r2SCAN+rVV10 gives the reaction HCl(g) → HCl(surface, split or whole) on OH-terminated amorphous SiO$_{2}$ (restructured, HCl uptake of 0.7 molecules nm⁻²) (1.45 nm² slab cell) (remark: not checked against measurements; a rebuilt layer, which a real surface needn't reach; one patch of a glass that a learned potential made) a mean ΔE$_{rxn}$ from zero up to this coverage of -0.67 eV. r2SCAN+rVV10 gives the reaction O(surface) + F2(g) → 2 F(surface) + 1/2 O2(g) on initially clean rutile SnO$_{2}$(110) with 4.7 O atoms per nm² each replaced by 2 F atoms (1.29 nm² slab cell) (remark: not checked against measurements; sensitive to the slab's thickness) a mean ΔE$_{rxn}$ from zero up to this coverage of -4.99 eV. RPBE//r2SCAN+rVV10 gives the reaction Cl(g) → Cl(surface) on 4H-SiC(11$\bar{2}$0), clean before adsorbing 1.9 Cl nm⁻² (1.07 nm² slab cell) (remark: r2SCAN+rVV10 missed its lab check on metals) a mean ΔE$_{rxn}$ from zero up to this coverage of -3.13 eV. RPBE//r2SCAN+rVV10 gives the reaction OH(surface) + 1/2 Br2(g) → Br(surface) + 1/2 O2(g) + 1/2 H2(g) on OH-covered bixbyite-type Y$_{2}$O$_{3}$(111) with 3.1 nm⁻² bridge-bonded OH, after one-for-one Br-for-OH exchange of 0.5 OH nm⁻² (1.94 nm² slab cell) (remark: not checked against measurements) a mean ΔE$_{rxn}$ from zero up to this coverage of 0.87 eV.